First-principles data

bare TiN (100) substrate, surface Ti atom (bonded to 5 N, and to N of the adsorbate; 0.1 Å below the adsorbate-free surface's top heavy atom) beside intact adsorbed NF3, adsorbed at an areal density of 0.86/nm² / r2SCAN ΔSCF on r2SCAN+rVV10 geometries (remark: its lab check passed, but had no case like this; at best metastable, as a reacted form is lower) / core-level Ti 2p3/2 binding-energy shift (relative to the substrate's own line) -0.02 eV / initial-state part of the Ti 2p3/2 shift (relative to the substrate's own line) 0.04 eV / final-state (screening) part of the Ti 2p3/2 shift (relative to the substrate's own line) -0.06 eV
bare TiSi2 (001) substrate (C54 phase), surface Ti atom (bonded to 8 Si, and to As of the adsorbate; level with the adsorbate-free surface's top heavy atom) beside intact adsorbed AsH3, adsorbed at an areal density of 0.64/nm² / RPBE ΔSCF on r2SCAN+rVV10 geometries (remark: its lab check passed, but had no case like this; the thin slab distorts; the surface is metastable, as it has a lower form; at best metastable, as a reacted form is lower) / core-level Ti 2p3/2 binding-energy shift (relative to the substrate's own line) 0.35 eV
hydroxylated anatase TiO2(001) surface (4.7 terminal OH/nm²), surface Ti atom (bonded to 6 O; 1.5 Å below the adsorbate-free surface's top heavy atom) beside reacted MoF6 (split into F5MoO (with O from the slab, on Ti) and F (on Ti)), adsorbed at an areal density of 0.78/nm² / HSE06 ΔSCF on r2SCAN+rVV10 geometries (remark: its lab check passed, but had no case like this; the real surface's full reconstruction is left out; other products may be lower; less sure for a transition metal in a compound) / core-level Ti 2p3/2 binding-energy shift (relative to the substrate's own line) 0.03 eV